Formula, Symmetry, Method, Remark, Directional harmonic mean hole mass ⟨1/mh*⟩⁻¹ [m₀]
Ge7SSe5Te, R3m, DFT (PBEsol), doubtful: it relaxed to a cell whose proportions differ from the given one's by over 8%, 0.255
BaGa2HfO6, "P4/mmm, no. 123", DFT (r2SCAN), -, 1.209